First-principles data

compound  symmetry  case  theory  result
Zr4C3P  P63/mmc  Sc substituting for Zr (6-fold site), 1 in 24  r2SCAN meta-GGA  length of lattice vector a 3.403 Å; length of lattice vector c 23.02 Å; average nearest-neighbor distance at the 6-coordinate dopant site 2.414 Å; relative variation of the volume per atom 0.010 %
Ga9ScY2  P4/mmm  -  r2SCAN meta-GGA  length of lattice vector a 4.198 Å; length of lattice vector c 12.56 Å